Computed values

Task: estimate the r²SCAN + T-matrix and Boltzmann transport result for substitutional Zn on the Si site (ZnSi) in 4H-SiC (4H, hex. Si site, net charge -2, 1E+20 defects/cc, 300 K, relaxation-time approx., excl. free-carrier scattering) (remark: this method missed its lab check on dopants that give free carriers; the defect's scattering is probably a little low).
Answer: 50% accumulation frequency of the lattice thermal conductivity 2.6 THz and MFP at the 50% point of the phonon thermal conductivity accumulation function 1700 nm

Q: What does PBEsol (partly with r²SCAN force constants) + T-matrix and Boltzmann transport give for Ca on a lattice site (CaC) in cubic diamond (C) (defects of charge -2 at 1×10²⁰ cm⁻³, 300 K, single-mode relaxation time approximation, no scattering by free electrons or holes) (remark: the same calculation in r2SCAN missed its lab check on dopants that give free carriers; from a small supercell, whose images affect the defect strongly)?
A: The 50% accumulation frequency of the lattice thermal conductivity is 10 THz and the MFP at the 50% point of the phonon thermal conductivity accumulation function is 180 nm.